DFT results

Cr(110)/HfSiO4(100) (zircon type) interface; r2SCAN+rVV10 (remark: this method failed a lab check: a work of adhesion's change between two substrates); work of separation: 1.41 J/m²; work of adhesion (at most twice the metal's surface energy): 1.41 J/m²; contact angle: 123 degrees
Sr3Ir on amorphous ZrO2; r²SCAN (remark: a learned potential made the glass); work function of the parted electrode: 2.62 eV
cubic SrSe(100)/trigonal SrMg2As2(10-11) heterojunction; r2SCAN+rVV10 with HSE06 band edges; valence offset (film less substrate): -1.09 eV; conduction offset (film less substrate): -0.00480 eV
Im-3m Cr(100) on Fm-3m MgO(100); r2SCAN+rVV10 with HSE06 band edges (remark: this method failed a lab check: a barrier's change between two metals on one substrate); electron barrier: 1.63 eV; hole barrier: 5.06 eV
hexagonal YCuO2(10-10) covered by hexagonal InN(10-10); r2SCAN+rVV10; work of separation: 1.31 J/m²; shortest distance across: 2.40 Å; interface dipole: -0.193 eV
cubic ZnTe(110) covered by cubic NbIr3(110), fit 2; r2SCAN+rVV10; shortest distance across: 2.51 Å; interface dipole: 0.564 eV
film of tetragonal MoSi2(001) on cubic CaO(100); r2SCAN+rVV10 with HSE06 band edges (remark: this method failed a lab check: a barrier's change between two metals on one substrate); electron barrier: 1.99 eV; hole barrier: 3.32 eV
cubic BaSnO3(100) covered by cubic KTaO3(100); r2SCAN+rVV10; work of separation: 1.22 J/m²; shortest distance across: 2.06 Å; interface dipole: -2.23 eV